First-principles data

In_4 supported on non-terminated Si(100) with a p(2×2) buckled-dimer structure, lowest form found, unreacted with the surface; r2SCAN+rVV10 (remark: this method missed its lab check; the flat form isn't level); energy per atom to break the cluster up completely into isolated adatoms on the surface: 0.27 eV; binding energy of one atom to the rest of the adsorbed cluster, relative to an isolated adatom (positive if bound): 0.06 eV; per-atom atomization energy of the supported cluster, to free atoms and the bare surface: 3.03 eV; energy cost of dividing into two surface-bound clusters with 2 and 2 atoms: -0.61 eV
a-InGaZnO (In:Ga:Zn = 5:1:3), O atom (bonded to 3 In at 2.07 to 2.19 Å), defect-free, quenched sample 6; r2SCAN (remark: such values missed their lab check; a learned potential made the glass); ¹⁷O quadrupole coupling constant (C_Q): 3.60 MHz; electric field gradient asymmetry parameter: 0.15
OH-covered a-Ta2O5 with 4.7 OH sites per nm², reaction O-TaCl4* + H2O → O-TaCl3(OH)* + HCl (co-reactant's ligand exchange; following O-H* + TaCl5 → O-TaCl4* + HCl; the grafted Ta is bonded to one O of the surface; one surface proton has also moved), 1.27 nm² cell; r2SCAN+rVV10 (remark: not checked against measurements; one patch of a glass that a learned potential made; the reference surface relaxed to a lower form); reactant Ead (negative for exothermic adsorption): -0.99 eV; energy of the separated products relative to the separated reactants: 0.30 eV; overall reaction energy at the most favourable site found (isolated reactants → isolated products): -0.03 eV; ΔE (separated reactants → adsorbed products, before desorption): -0.17 eV; desorption energy of the gas-phase product: 0.46 eV
one F atom on free-standing monolayer h-BN with a single B vacancy whose 3 rim atoms are replaced by O; HSE06-D3(BJ) on r2SCAN+rVV10 geometries (remark: r2SCAN+rVV10 missed the one such barrier measured; bonds of the sheet break open; partly strain, at r2SCAN+rVV10's lattice constant); penetration barrier through the sheet from the landing site: 1.55 eV; ETS for permeation (relative to the free atom): 0.32 eV; saddle-point energy for passage through the sheet, referenced to ½ F2: 1.08 eV; energy relative to an adatom on the pristine sheet, at the transition state for passing through: 1.41 eV
one additional Ga atom in an amorphous SiOₓ network with x = 1.75, mean over cells' lowest sites; r2SCAN (remark: not checked against measurements; the glass is a bond-switching model; a charge between them is left out, as it didn't stay on the guest; inside a band); (+3/+1) defect level above the top of the valence band: -0.13 eV
OH-terminated α-cristobalite SiO2(101) with 4.9 single Si-OH groups per nm², band of the O-H stretch of weakly hydrogen-bonded OH bonded to Si (2 modes per cell) at the reacting site before the step O-MoCl4* + BEt3 → O-MoEtCl3* + BEt2Cl (earlier: MoCl5 binds at O-H and loses Cl as HCl), 1.6 nm² cell; r2SCAN+rVV10 (remark: such values missed their lab check in r2SCAN+rVV10); lower end of the band's harmonic frequency range: 3677 1/cm; maximum harmonic wavenumber among the band's modes: 3696 1/cm
MgO (Fm-3m), N on O's site next to a vacancy of Mg, charge -1, spin 1, about C2v symmetry, nucleus: Mg with 5 O at 2.03 to 2.15 Å and 1 N at 2.19 Å, 2.19 Å from the atom with the most spin, mean of 4 alike; HSE06; ²⁵Mg quadrupolar coupling constant CQ: -3.02 MHz; asymmetry parameter η: 0.69; spin density integrated over the atom's Voronoi cell: 0.009 electrons; Ns↑ − Ns↓ in the atom's PAW sphere: -0.001 electrons; atomic p spin population ρp (PAW sphere): 0.001 electrons; d-projected spin magnetization within the atom's PAW sphere: 0.002 electrons
HfO2 (Pca21), Si on Hf's site next to Ta on Hf's site, charge -2, spin 1/2, about C1 symmetry, nucleus: O with 3 Hf at 2.09 to 2.25 Å and 1 Ta at 2.21 Å, 2.21 Å from the atom with the most spin; HSE06 (remark: the electron may be partly the host's own); smallest-magnitude principal value of the ¹⁷O hyperfine tensor: 3.52 MHz; ¹⁷O principal hyperfine coupling constant (middle by magnitude): 5.57 MHz; ¹⁷O principal hyperfine coupling constant (largest in magnitude): -7.46 MHz; core-polarization contribution to the ¹⁷O isotropic hyperfine coupling constant: 1.65 MHz
As vacancy near the interface of Al0.25Ga0.75As strained in-plane to the GaAs(001) lattice, 6.4 Å into the GaAs from interface 1, at a site bonded to 4 Ga; HSE06 (remark: one site in one model; one charge is only metastable; this method missed its lab check); +2/+1 trap level above the Al0.25Ga0.75As valence band edge: -0.09 eV; Ec − E(+2/+1), Al0.25Ga0.75As: 1.66 eV
cubic Y2O3 (Ia-3), (Hf(Y)–Ca(Y)) defect complex, in its lowest form at each charge; r2SCAN (remark: not checked against measurements); (0/−1) defect level above the top of the valence band: 4.61 eV; pressure dependence of the (0/-1) level above EV, d(ET − EV)/dP: 20 meV/GPa; d(EC − ET)/dp, 0/-1 level: 7 meV/GPa
cubic ZnS, N(S), net spin 0 μB at charge +1 and 1 μB at charge 0; HSE06 (remark: it has rearranged away from the named sites; such values missed their lab check); reorganization energy in charge state 0, from the optimized geometry of charge state +1: 3.25 eV
β-Si3N4(0001) with 6.0 NH2 and 6.0 NH per nm², band of the Hf-N stretch of NH2 bonded to Hf (the lower in wavenumber of 2 such; one mode per cell) at the reacting site after the step N-HfCl2(NH2)* + NH3 → N-HfCl(NH2)2* + HCl (earlier: HfCl4 binds at N-H and loses Cl as HCl, then NH3 replaces the grafted group's Cl with NH2, releasing HCl), 1.5 nm² cell; rev-vdW-DF2 (remark: such values missed their lab check in r2SCAN+rVV10; the product may have lower forms; less sure, as it couples to atoms that were held); ν̃_harm: 472 1/cm
alpha-Al2O3 (R-3c), (Si(Al)–Ca(Al)) defect complex, charge +1, spin 1/2, about C1 symmetry, nucleus: O with 4 Al at 1.87 to 2.18 Å and 1 O at 2.12 Å, with the most spin; HSE06; atomic p spin population ρp (PAW sphere): 0.425 electrons
Si-doped 180° (010) domain wall (Si on the Hf site) in the polar orthorhombic Pca2_1 phase of HfO2, with the tetragonal pattern reversed and the polar layers in register, which is locally Pbca, at -2% biaxial strain across the polar axis, charge 0, defect at (0, 0, 0) of the non-polar parent's cell, one defect per 52 Å² of wall, wall moving with oxygen crossing the cation plane; HSE06 on r2SCAN+rVV10 geometries (remark: not checked against measurements; a lower path may be missing); energy barrier for the domain wall to step through the defect in the easier direction: 0.388 eV; harder-direction activation barrier for a domain-wall step across the defect: 0.791 eV; ΔE_barrier for the DW to pass the defect, overall, easier direction: 1.184 eV; Ea for domain-wall motion past the defect (overall, hard direction): 1.200 eV
Mn substituting for Si at the (211) twin boundary in C11b MoSi2, one solute atom per 0.85 nm²; r2SCAN (remark: not checked against measurements); solute-induced change in the work of separation per solute atom in the Rice-Wang model, lowest-energy site on either fracture surface (negative = embrittling): 0.54 eV; work of separation with solute minus that without, per area (solute at the most stable site of either fracture surface): 0.10 J m-2; ΔE_seg,surf vs substitutional site in bulk MoSi2, most stable site on either fracture surface, negative if bound: -0.90 eV
monoclinic InGaZnO4 (P2/m), Os(Ga), Ga and Zn ordered in rows, charge 0, spin 3/2, about Cs symmetry, nucleus: Zn with 4 O at 1.96 to 2.01 Å, 3.54 Å from the atom with the most spin, mean of 2 alike; PBEsol on HSE06 geometries (remark: the isotropic part lacks core polarization); isotropic part of the zinc-67 hyperfine coupling: 6.99 MHz; ⁶⁷Zn dipolar hyperfine coupling T (A∥ = a_iso + 2T): 0.37 MHz